Computed values

| compound | space group | system | functional | remark | result |
|---|---|---|---|---|---|
| outward O diffusion at Al$_3$Sc(111) (Al/Sc termination) | - | 1.1 oxygen atoms per square nanometer, reaching the best surface site from the best buried site no deeper than 2.15 Å | RPBE on rescaled rev-vdW-DF2 geometries | not checked against measurements | overall classical barrier height (ZPE excluded) 0.37 eV |
| amorphous InGaZnO$_4$ quenched at 270 K/ps | - | O atom (bonded to 1 In and 3 Zn; 3.61 Å from the defect) at interstitial H (charge +1; as a hydroxyl; nearest metals Ga at 2.3 Å, Ga at 2.7 Å, Zn at 2.7 Å, In at 2.8 Å and Zn at 3.0 Å) | r²SCAN | such values missed their lab check; a learned potential made the glass | nuclear quadrupole coupling constant C_Q of ¹⁷O 2.57 MHz; η (EFG) 0.59 |
| α-Al$_2$O$_3$(0001) surface without adsorbates | - | band of the Si-O stretch of O bonded to three Al and Si (mixed with the skeletal bend at Al bonded to six O; symmetric Al-O stretch of O bonded to three Al and Si; one mode per cell) at the reacting site after the step SiMe3(NMe2) → SiMe3* + NMe2*, A$_{cell}$ = 1.4 nm² | rev-vdW-DF2 | such values missed their lab check in r2SCAN+rVV10; the product may have lower forms; less sure, as it couples to atoms that were held | harmonic wavenumber 685 cm-1 |
| amorphous Si3N4 with 4.3 NH2 and 4.3 NH per nm² | - | reaction [C5HF6O2]* + Mo(CO)6 → [C5HF6O2]Mo(CO)5* + CO at a full inhibitor layer of hexafluoroacetylacetone (enol) (bound by Hhfac + NH2* → C5HO2F6* + NH3; 1.7 per nm²), 1.16 nm² cell | HSE06-D3(BJ)//r2SCAN+rVV10 | not checked against measurements; its edge-sharing tetrahedra may be unusually reactive; one patch of a glass that a learned potential made; the slab has a lower form | ΔE$_{TS}$ (vs. separated reactants) 1.33 eV; activation energy E$_a$ referenced to the adsorbed state 1.74 eV; reaction energy to the adsorbed products, relative to the separated reactants 0.84 eV; overall reaction energy, separated reactants to separated products 1.00 eV |
| Ru(0001) slab with a SiH$_3$ adsorbate layer | - | lateral cell area: 1.02 nm² | rev-vdW-DF2 | a forced packing, past saturation | average formation energy per adsorbate at a coverage of 7.9 nm⁻², relative to gas-phase SiH$_4$ and H$_2$ -1.65 eV |
| ligand substitution [In(H$_2$O)$_6$]³⁺ + C$_4$H$_4$O$_4$²⁻ → [In(C$_4$H$_5$O$_4$)(OH)(H$_2$O)$_4$]⁺ + H$_2$O in water | - | ligand, in any protonation state: succinate | ωB97M-V/SMD//B3LYP-D4 with no outer waters | this method missed its lab check; the method's mean absolute error on like measurements is 8.1 log units | log10 of the stability constant at 25 °C 19.4; standard reaction Gibbs energy at 25 °C -110.9 kJ/mol |
| Mo(110) with half a monolayer of O adsorbed at three-fold hollows in a (2×1) pattern | - | C atom (bonded to 3 H and C; one of 4 alike) of intact adsorbed SiH3(NiPr2), adsorption density 0.89 nm⁻² | r2SCAN on r2SCAN+rVV10 geometries | at best metastable, as a reacted form is lower | ground-state Bader charge of C 0.08 e; CLS_max − CLS_min for C 1s over like atoms (initial state) 0.25 eV |
| low-cristobalite SiO$_2$(101) with single (non-geminal) silanols at an areal density of 4.9 nm⁻² | - | ordered monolayer of the aminosilane C10H17NSi (O-H* + R-SiMe2(NMe2) → O-SiMe2R* + HNMe2, R = phenyl), coverage 2.45 molecules nm⁻², 2 per surface cell | optB88-vdW on rev-vdW-DF2 geometries | this kind of calculation missed its lab check; such changes were mostly too negative | work function change upon coating (vacuum level shift, no band bending) -0.80 eV |
| rs-Ga$_{0.75}$Sc$_{0.25}$N with 2.08 cation% B | - | fully relaxed, single Ga$_{35}$Sc$_{12}$BN$_{48}$ SQS | r2SCAN+rVV10 | - | effective coordination number around N 5.5; mean bond length at N sites 2.092 Å |
| TiNi$_2$Cu | Pmmn | with lattice parameters ordered a < b | GGA-PBEsol | not checked against measurements | spin-summed Fermi surface area 26.3 Å⁻²; ⟨v$_F$⟩ 4.06 ×10⁵ m/s; N(E$_F$) 0.535 states/(eV atom) |
| amorphous In-Ga oxide (In:Ga = 1:1) | - | O atom (neighbours Ga at 1.87 Å (which has 5 O), Ga at 1.89 Å (5 O), In at 2.07 Å (5 O); 3.64 Å from the defect) at an O vacancy (charge +2; the missing O was bonded to 3 In; nearest metals In at 1.9 Å, In at 2.3 Å, In at 2.4 Å, In at 3.1 Å and Ga at 3.2 Å) | HSE06 ΔSCF on r2SCAN geometries | not checked against measurements; a learned potential made the glass; without the cell's charged background, about 0.2 eV higher per unit of positive charge | oxygen 1s core-level binding energy minus its mean value in the film without defects -0.42 eV |
| cluster of 3 Au atoms on pristine, unpassivated wurtzite ZnO(10$\bar{1}$0) | - | lowest-energy structure found, unreacted with the surface | GGA-PBEsol | the same calculation in r2SCAN+rVV10 missed its lab check; the flat form isn't level | binding energy per atom relative to isolated adatoms (positive = bound) 0.83 eV; binding energy of one atom to the rest of the adsorbed cluster, relative to an isolated adatom (positive if bound) 0.52 eV; energy per atom relative to the bulk metal 1.37 eV; binding energy per atom relative to free atoms (positive = bound) 2.36 eV |
| (010) 180° domain wall in orthorhombic Pca21 Zr$_{0.75}$Hf$_{0.25}$O$_2$ | - | with the tetragonal pattern reversed and the polar layers in register, which is locally Pbca, cations ordered with one Hf in each 12-atom cell | HSE06 on r2SCAN+rVV10 geometries | not checked against measurements | E$_{DW}$ -5.2 mJ/m²; energy barrier for rigid translation of the entire wall by one step, O crossing the cation plane 242.8 mJ/m² |
| hydroxylated monoclinic HfO2(-111), with 2.3 terminal OH and 2.3 bridging OH per nm² | - | reaction Mo(CO)6 → Mo(CO)5* + CO (neutral ligand's displacement), 1.31 nm² cell | RPBE//r2SCAN+rVV10 | not checked against measurements; a more strongly bound state lies off this path; the barrier may be largely the molecule's release from another site | E$_a$ (relative to the adsorbed state) 1.41 eV; energetic span of the reaction path, desorption included (largest rise from any state to a later one) 1.90 eV |
| R-stacked bilayer WSe$_2$ sliding from the AbA BcB to the AbA CaC configuration | - | ε$_{biaxial}$ = -2%, registry given bottom first, anions in caps | optB86b-vdW | not checked against measurements | strained lattice constant a (fixed at the isolated layer's value at this strain) 3.231 Å; change in the electrostatic potential rise from the vacuum below to the vacuum above 84.3 mV; half the magnitude of the change in 2D out-of-plane polarization on switching 0.373 pC/m; 2D elastic stiffness c$_{11}$ (single layer) 147.4 N/m; 2D elastic stiffness c$_{12}$ (single layer) 26.1 N/m |
| atomic Si adsorbed on Mo/Si-terminated tetragonal MoSi2(110) | - | - | optB88-vdW//rev-vdW-DF2 | the same calculation in rev-vdW-DF2 missed its lab check | formation energy referenced to gas-phase SiH$_4$ and H$_2$ -0.44 eV |